formula & space group & case & functional & remark & result \\
\hline
SnSi₂C₃ & I4̄m2 & +1.2% biaxial strain parallel to (001) & MACE-MPA-0+D3(BJ) (machine-learned potential) & - & atomic volume 12.1 Å^3/atom \\
InGa3AlSbAs4 & Cm & - & HSE06@PBE & - & calculated bandgap energy 0.79 eV \\
InGaAsBi & R3m & on the lattice of InGaAsSb & DFT (PBEsol) & - & mean nearest-neighbor separation 2.532 Å; mean distance d_avg of the 4 nearest atoms from the Bi site 2.709 Å \\
K4AgAuP2 & Cm & - & DFT (PBEsol) & - & ρ_calc 3.989 g/cm3; mean nearest-neighbor separation 2.855 Å; unit-cell edge length a 14.08 Å; b lattice parameter 9.726 Å; c lattice constant 9.598 Å; lattice parameter β (conventional cell) 95.98 deg \\
Sr₂MoCrO₆ & P4/mmm & +2% biaxial strain parallel to (001) & DFT-LDA & not the ground state; doubtful & ΔE vs. the undeformed cell 10.01 meV/atom \\
TaWS₂Se₂ & P3m1 & - & PBE+D3(BJ) & - & ρ_calc 8.426 g/cm3; mean nearest-neighbor separation 2.480 Å; unit-cell edge length a 3.289 Å; c lattice constant 12.35 Å; mean distance d_avg of the 6 nearest atoms from the W site 2.485 Å \\
VTaNbC₃ & P3m1 & - & DFT (PBEsol) & - & atomic volume 10.3 Å^3/atom \\
CdZnSSe & P3m1 & -0.75% biaxial strain in the (0001) plane & DFT (PBEsol) & - & atomic volume 23.6 Å^3/atom \\